First-principles data

## rhombohedral Zr4C3O (#166)
HSE06 results
near-Fermi-level density of states (DOS, window half-width ≈ 0.2 eV): 0.274 states/eV per atom

## hexagonal KLaO2 (#194), lattice fixed to that of KYO2
HSE06 results
computed band-gap energy: 4.79 eV

## Rb4ZrTiAs4 (I222)
DD-RSH-CAM results
computed minimum vertical band gap: 1.327 eV

## monoclinic Ag7Al3 (#12), under +2.25% shear between [001] and [010]
PBEsol results
remark: doubtful
near-Fermi-level density of states (DOS, window half-width ≈ 0.2 eV): 0.238 states/eV per atom

## SrPtCuZn (R3m)
PET-OMat-S (machine-learned potential) results
lowest optical phonon frequency at Γ (imaginary shown as negative): 66.22 cm⁻¹

## NiAg7 (I4/mmm)
r2SCAN results
near-Fermi-level density of states (DOS, window half-width ≈ 0.2 eV): 0.350 states/eV per atom
VRH shear modulus G: 33.24 GPa
E_VRH: 90.81 GPa
c11: 136.2 GPa
c12: 101.8 GPa
c13: 100.8 GPa

## tetragonal Cs2Ca2AsSb (#99)
PBEsol+D3(BJ)+U+SOC results
m_e*: 0.22 m_e

## PbMoF6 (R-3m)
PBEsol results
atomic volume: 13.7 Å³/atom